{"compound": "hydroxylated m-ZrO₂(1̄11) slab carrying 4.5 bridging OH per nm²", "system": "reaction Mo(CO)6 → MoC6O6* (in which its C bonds to the surface's O), A = 1.33 nm², P = 10 Pa", "method": "transition-state theory on HSE06-D3(BJ)//r2SCAN+rVV10", "remark": "r2SCAN+rVV10 missed its lab check on sticking probabilities; with estimated vibrations", "base-10 logarithm of the unimolecular rate constant from the adsorbed state in s⁻¹ at 250 °C": 4.6}